Computed values

r²SCAN run on LaInTeO6 (space group P-31c), at 300 K finished: median free path (heat carriers) = 30 nm, median speed (heat carriers) = 2.7 km/s, median lifetime (heat carriers) = 10 ps
r2SCAN+U run on K3Ca2UO6 (space group C2/m), at 300 K finished: median free path (heat carriers) = 29 nm, median speed (heat carriers) = 2.9 km/s, median lifetime (heat carriers) = 9.2 ps